DFT results

PbNb6Se16 in Amm2 by HSE → calculated band gap 0.00 eV
BeO in P42/mnm, -1% biaxial strain in the (001) plane by PBE0@PBE → calculated band gap 9.89 eV; vs lab value: unstrained BeO (P63mc): band gap 10.6 eV
triclinic C9H4Cl3IO in P-1 by rVV10 → calculated band gap 3.22 eV
tetragonal SnGeSi6 in I-4, +2.4% (100) biaxial strain, out-of-plane dimension fixed by r²SCAN → calculated band gap 0.61 eV
tetragonal RuIn3 in P42/mnm, +0.5% axial strain in the [100] direction by r²SCAN → calculated band gap 0.39 eV
rhombohedral NiCr2SnO6 in R3 by PBEsol+DMFT → calculated band gap 2.69 eV
triclinic ZnGaAlSe2TeS in P1 by HSE → calculated band gap 2.43 eV
orthorhombic Hf2CoAl3 in Cmmm, with the lattice vectors of Ti2CoAl3 by PBEsol+SOC → calculated band gap 0.00 eV
hexagonal HfClI3 in P63mc, with the lattice vectors of TiClI3 by r2SCANh → calculated band gap 3.97 eV
hexagonal MgTi2B6 in P6/mmm by HLE17 → calculated band gap 0.00 eV
FeCuSbAsS6 in R3 by HSE → calculated band gap 0.00 eV
monoclinic Y2NiZn in P21/m, +1.6% axial strain in the [001] direction by HSE → calculated band gap 0.00 eV
rhombohedral BaAl2HfO6 in R-3 by HSE → calculated band gap 5.62 eV
MnAu3Al in P21/m by PBEsol+DMFT → calculated band gap 0.00 eV
monoclinic S (sulfur) in C2/c, (100) biaxial strain, ε = -0.75% by HSE06+D3 → calculated band gap 3.23 eV; vs lab value: unstrained S (native sulfur, Fddd): band gap 2.6 eV (approximate)
FeO in P63/mmc by r²SCAN → calculated band gap 0.00 eV